Simulation summary

ScZrTi$_2$P$_2$ (I4mm)
functional: PBEsol+DMFT
highest long-lived on-site d-electron moment in the paramagnetic (PM) phase: 0.232 Bohr magnetons
largest instantaneous d-electron local moment: 1.648 Bohr magnetons
m*/m$_{band}$: 1.170

RuCuAl (I4mm)
functional: PBEsol+DMFT
highest long-lived on-site d-electron moment in the paramagnetic (PM) phase: 0.216 Bohr magnetons
largest instantaneous d-electron local moment: 1.436 Bohr magnetons
m*/m$_{band}$: 1.224

W$_2$Ni$_4$Al$_3$Ge$_3$ (I4/mmm)
functional: PBEsol+DMFT
highest long-lived on-site d-electron moment in the paramagnetic (PM) phase: 0.028 Bohr magnetons
largest instantaneous d-electron local moment: 0.940 Bohr magnetons
m*/m$_{band}$: 1.066

Zr3IrRh2Zn3 (P-62m)
functional: PBEsol+DMFT
highest long-lived on-site d-electron moment in the paramagnetic (PM) phase: 0.037 Bohr magnetons
largest instantaneous d-electron local moment: 1.182 Bohr magnetons
m*/m$_{band}$: 1.012

Mn$_2$FeIn (F$\bar{4}$3m)
functional: PBEsol+DMFT
remark: not the ground state
highest long-lived on-site d-electron moment in the paramagnetic (PM) phase: 3.668 Bohr magnetons
largest instantaneous d-electron local moment: 3.805 Bohr magnetons

CaPd$_2$PAs (I4mm)
functional: PBEsol+DMFT
highest long-lived on-site d-electron moment in the paramagnetic (PM) phase: 0.021 Bohr magnetons
largest instantaneous d-electron local moment: 0.707 Bohr magnetons
m*/m$_{band}$: 1.021

NbCoGa$_2$ (P4/mmm), -1% axial strain in the [100] direction
functional: PBEsol+DMFT
highest long-lived on-site d-electron moment in the paramagnetic (PM) phase: 0.319 Bohr magnetons
largest instantaneous d-electron local moment: 1.708 Bohr magnetons
m*/m$_{band}$: 1.503

MnGa$_4$ (Pnnm)
functional: PBEsol+DMFT
remark: not the ground state
highest long-lived on-site d-electron moment in the paramagnetic (PM) phase: 3.264 Bohr magnetons
largest instantaneous d-electron local moment: 3.469 Bohr magnetons

TiNi$_2$P$_2$ (P$\bar{3}$m1)
functional: PBEsol+DMFT
highest long-lived on-site d-electron moment in the paramagnetic (PM) phase: 0.088 Bohr magnetons
largest instantaneous d-electron local moment: 1.586 Bohr magnetons
m*/m$_{band}$: 1.236

TiPtSi (F-43m), -0.5% biaxial strain in the (001) plane
functional: PBEsol+DMFT
highest long-lived on-site d-electron moment in the paramagnetic (PM) phase: 0.000 Bohr magnetons
largest instantaneous d-electron local moment: 1.574 Bohr magnetons

Li$_3$CoO$_4$ (Cmmm)
functional: PBEsol+DMFT
remark: not the ground state
highest long-lived on-site d-electron moment in the paramagnetic (PM) phase: 1.737 Bohr magnetons
largest instantaneous d-electron local moment: 2.163 Bohr magnetons

Y$_2$NiAg (Amm2), +6.75% shear, axes [001] and [100]
functional: PBEsol+DMFT
highest long-lived on-site d-electron moment in the paramagnetic (PM) phase: 0.044 Bohr magnetons
largest instantaneous d-electron local moment: 0.998 Bohr magnetons
m*/m$_{band}$: 1.069

Ni$_2$In (Fd$\bar{3}$m)
functional: PBEsol+DMFT
highest long-lived on-site d-electron moment in the paramagnetic (PM) phase: 0.185 Bohr magnetons
largest instantaneous d-electron local moment: 1.013 Bohr magnetons
m*/m$_{band}$: 1.716

LaMn$_2$Si$_2$ (I4/mmm)
functional: PBEsol+DMFT
highest long-lived on-site d-electron moment in the paramagnetic (PM) phase: 2.319 Bohr magnetons
largest instantaneous d-electron local moment: 2.862 Bohr magnetons

NbPt (Pmma)
functional: PBEsol+DMFT
highest long-lived on-site d-electron moment in the paramagnetic (PM) phase: 0.141 Bohr magnetons
largest instantaneous d-electron local moment: 1.741 Bohr magnetons
m*/m$_{band}$: 1.120

ordered TiS$_{0.5}$Se$_{0.5}$Te (P3m1), (0001) in-plane biaxial strain of -3.6%
functional: PBEsol+DMFT
highest long-lived on-site d-electron moment in the paramagnetic (PM) phase: 0.126 Bohr magnetons
largest instantaneous d-electron local moment: 1.543 Bohr magnetons
m*/m$_{band}$: 1.151

Zr3NbN4 (Pmm2)
functional: PBEsol+DMFT
highest long-lived on-site d-electron moment in the paramagnetic (PM) phase: 0.082 Bohr magnetons
largest instantaneous d-electron local moment: 1.590 Bohr magnetons
m*/m$_{band}$: 1.028

Co$_2$LiSn (Fm$\bar{3}$m), cell parameters taken from Co$_2$FeSn
functional: PBEsol+DMFT
highest long-lived on-site d-electron moment in the paramagnetic (PM) phase: 0.294 Bohr magnetons
largest instantaneous d-electron local moment: 1.421 Bohr magnetons
m*/m$_{band}$: 1.724

Ti$_2$Cr$_2$C$_3$ (C2/m)
functional: PBEsol+DMFT
highest long-lived on-site d-electron moment in the paramagnetic (PM) phase: 0.288 Bohr magnetons
largest instantaneous d-electron local moment: 1.888 Bohr magnetons
m*/m$_{band}$: 1.257

CrRh4 (I4/m), +0.5% uniaxial strain along [100]
functional: PBEsol+DMFT
highest long-lived on-site d-electron moment in the paramagnetic (PM) phase: 1.874 Bohr magnetons
largest instantaneous d-electron local moment: 2.776 Bohr magnetons
m*/m$_{band}$: 2.148

MnCo$_5$As (P4/mmm)
functional: PBEsol+DMFT
highest long-lived on-site d-electron moment in the paramagnetic (PM) phase: 1.238 Bohr magnetons
largest instantaneous d-electron local moment: 2.390 Bohr magnetons
m*/m$_{band}$: 1.931

Ru$_2$C (Pnnm)
functional: PBEsol+DMFT
highest long-lived on-site d-electron moment in the paramagnetic (PM) phase: 0.164 Bohr magnetons
largest instantaneous d-electron local moment: 1.594 Bohr magnetons
m*/m$_{band}$: 1.231

marcasite FeS2 (Pnnm)
functional: PBEsol+DMFT
highest long-lived on-site d-electron moment in the paramagnetic (PM) phase: 0.000 Bohr magnetons
largest instantaneous d-electron local moment: 1.414 Bohr magnetons

Mn$_4$Al$_3$Si (P4/mmm)
functional: PBEsol+DMFT
highest long-lived on-site d-electron moment in the paramagnetic (PM) phase: 2.039 Bohr magnetons
largest instantaneous d-electron local moment: 2.613 Bohr magnetons